DFT results

Q: What does r²SCAN-D4//ωB97X-D3(BJ) give for the gas-phase dissociative ionization e⁻ + TeHF → TeH + F⁺ + 2 e⁻ (remark: not checked against measurements)?
A: The 0 K thermochemical threshold energy is 20.88 eV.

Task: estimate the B2GP-PLYP-D3(BJ)//ωB97X-D3(BJ) result for the gas-phase dissociative electron attachment e⁻ + Mo(NtBu)2(NH2) → Mo(NtBu)2 + NH2⁻ (remark: not checked against measurements; a ground state's spin is unsure).
Answer: 0 K thermochemical threshold energy 3.51 eV

Q: What does ωB97M-V//ωB97X-D3(BJ) give for the gas-phase dissociative ionization e⁻ + GeCl3(NEt2) → GeCl2(NEt2) + Cl⁺ + 2 e⁻ (remark: not checked against measurements)?
A: The 0 K thermochemical threshold energy is 16.77 eV.

Q: What does ωB97M-V//ωB97X-D3(BJ) give for the gas-phase dissociative ionization e⁻ + SnMe(OMe)3 → Sn(OMe)3⁺ + CH3 + 2 e⁻ (remark: not checked against measurements)?
A: The 0 K thermochemical threshold energy is 10.52 eV.

Task: estimate the PBE0-D3(BJ)//ωB97X-D3(BJ) result for the gas-phase dissociative ionization e⁻ + PCl5 → PCl4⁺ + Cl + 2 e⁻ (remark: not checked against measurements).
Answer: 0 K thermochemical threshold energy 9.27 eV

Q: What does B2GP-PLYP-D3(BJ)//ωB97X-D3(BJ) give for the dissociative (e,2e) reaction of gas-phase SnF<sub>3</sub> leading to neutral SnF<sub>2</sub> and the F⁺ ion (remark: not checked against measurements)?
A: The 0 K thermochemical threshold energy is 19.85 eV.

Q: What does ωB97M-V//ωB97X-D3(BJ) give for the gas-phase dissociative electron attachment e⁻ + ZrMeF2 → ZrMeF⁻ + F (remark: not checked against measurements)?
A: The 0 K thermochemical threshold energy is 6.09 eV.

Q: What does PBE0-D3(BJ)//ωB97X-D3(BJ) give for dissociative ionization of gas-phase GeFI<sub>2</sub> by electron impact to give GeI<sub>2</sub>⁺ + F + 2e⁻ (remark: not checked against measurements)?
A: The 0 K thermochemical threshold energy is 12.26 eV.